Calculated properties

According to PBEsol, chalcopyrite BeGeN2 has an elastic stiffness coefficient c13 of 140.1 GPa, an elastic stiffness coefficient c33 of 343.7 GPa, an elastic stiffness coefficient c44 of 196.6 GPa, a ν (Hill average) of 0.210, a longitudinal wave speed c_L in a polycrystal of 8.951 km s⁻¹ and a polycrystalline transverse sound velocity of 5.422 km s⁻¹.